First-principles data

When Ca2LuReO6 [P21/c] is calculated with r²SCAN, the formation energy is -2.91 eV/atom.
When Rb3AsO3 [P213] is calculated with r²SCAN, the formation energy is -1.68 eV/atom.
When AgCmS2 [P21/c] is calculated with r²SCAN, the formation energy is -1.46 eV/atom.
When La3RhGa3Sn2 [P-62m] is calculated with r²SCAN, the formation energy is -0.78 eV/atom.
We ran r²SCAN on Ni5IrZn2 [P-1] and found that its formation energy is -0.09 eV/atom.
When Cs3Ce2ZrS6 [C2/m] is calculated with r²SCAN+rVV10, the formation energy is -1.97 eV/atom.
When Pt5Ga3 [Pbam] is calculated with r²SCAN, the formation energy is -0.59 eV/atom.
We ran r²SCAN+U on NaTlUBr6 [P-31c] and found that its formation energy is -1.53 eV/atom.